## (010)-oriented HfTiO4 surface in P21212, #18, 5.1 Å thin film
GGA-PBEsol results
surface formation energy: 1.20 J m-2

## TiNb2TaSi4 in Pmm2
optB88-vdW results
density of states N(E) averaged over approximately E_F ± 0.4 eV: 0.509 states/eV per atom

## Hf4ZrSe9Te in P3m1, neutral Cu interstitial, 45-atom cell
GGA-PBEsol results
density of states N(E) averaged over approximately E_F ± 0.4 eV: 0.169 states/eV per atom

## (11-20)-oriented IrCu surface in P-6m2, #187, 4.0 Å thin film
WC results
remark: doubtful: it includes the strain energy of another functional's geometry
surface formation energy: 2.69 J m-2

## InGaSSe, neutral V_S in a sheet, supercell of 36 atoms
r²SCAN results
vertical distance between the top and bottom atoms: 5.135 Å
mean outward displacement of first-shell atoms from the defect site: -0.243 Å
largest host-atom relaxation distance: 0.283 Å

## NaAlGe in P4/nmm, #129, neutral V_Na, supercell of 24 atoms
GGA-PBE results
mean outward displacement of first-shell atoms from the defect site: -0.052 Å
largest host-atom relaxation distance: 0.118 Å

## (010)-oriented CaMgC2N4 surface in C2/m, #12, 8.6 Å thin film
HSE06@PBE results
theoretical smallest direct gap: 4.191 eV

## (11-20)-oriented α-NaAlO2 surface, 4.3 Å thin film
optB86b-vdW results
conduction band minimum below the vacuum level: 2.63 eV

## (11-20)-oriented wurtzite CdSe surface in P63mc, #186, 6.4 Å thin film
r²SCAN results
conduction band minimum below the vacuum level: 3.93 eV
measured: CdSe (hexagonal, P63mc): electron affinity 4.95 eV

## (100)-oriented In2AlAs3 surface in I-4m2, #119, 4.3 Å thin film
PBE0@PBE results
theoretical smallest direct gap: 2.898 eV

## paratellurite (TeO2), (001) slab, 9.3 Å thin film
MACE-MPA-0 (machine-learned potential) results
surface formation energy: 0.60 J m-2

## RhCoAl2 in P4/mmm
WC results
density of states N(E) averaged over approximately E_F ± 0.2 eV: 0.352 states/eV per atom
average v_F: 3.621 10⁵ m/s
spin polarisation of the electronic states near the Fermi level: 26.78 %
largest local magnetic moment (spin contribution): 0.281 μB

## CuPt-ordered Ga2PAs in R3m
revPBE results
atomic volume: 23.0 Å³ per atom

## (110)-oriented RbKBrI surface in P4/mmm, #123, 10.6 Å thin film
PBE+D3(BJ) results
theoretical energy band gap: 4.09 eV

## (001)-oriented Li2Pt3B surface in P4332, #212, 5.1 Å thin film
GGA-PBEsol results
surface formation energy: 1.73 J m-2

## Cd5SSe4 in Cm, #8, Sb_Cd (site 2 of 5), site fraction 1/15
WC results
remark: doubtful: the moment doesn't fit the electron count, so bands are partly filled on this k-mesh
net spin magnetic moment per cell: 0.555 μB
largest local magnetic moment (spin contribution): 0.129 μB

## Ta2W2GeSi7 in Cm, #8, Al_Ge, site fraction 1/4
r2SCAN+D3(BJ)-ATM results
density of states N(E) averaged over approximately E_F ± 0.4 eV: 0.227 states/eV per atom

## Ga2AlSb3 in P3m1, #156, Be_Al, site fraction 1/4
GGA-PBE results
energy of substitution: 0.78 eV

## PtPdSi in I-4m2, #119, neutral Pt_Si, 24-atom simulation cell, with respect to the elemental phases
GGA-PBEsol results
energy of formation: 3.39 eV

## SnSi4C3Ge2 in P3m1, #156, neutral Sn_Si (site 3 of 4), supercell of 30 atoms
GGA-PBEsol results
density of states N(E) averaged over approximately E_F ± 0.4 eV: 0.174 states/eV per atom

## ferroelectric LiTaO3, neutral V_O, supercell of 40 atoms
HSE06@PBE results
theoretical max. energy gap near E_F: 3.943 eV
theoretical energy separation between the highest filled and lowest empty states: 1.281 eV
measured: undoped LiTaO3 (R3c): band gap 4.7 eV

## (001)-oriented Cu2As surface in P4/nmm, #129, 17.8 Å thin film
PBE+D3(BJ) results
remark: doubtful: it includes the strain energy of another functional's geometry
surface formation energy: 1.35 J m-2

## (010)-oriented AuCuSb surface in Pmm2, #25, 14.7 Å thin film
r²SCAN results
remark: doubtful: it includes the strain energy of another functional's geometry
surface formation energy: 0.57 J m-2

## TiSnS4 in I-4, neutral Sn vacancy, 30-atom cell
LDA results
mean outward displacement of first-shell atoms from the defect site: -0.893 Å
largest host-atom relaxation distance: 1.242 Å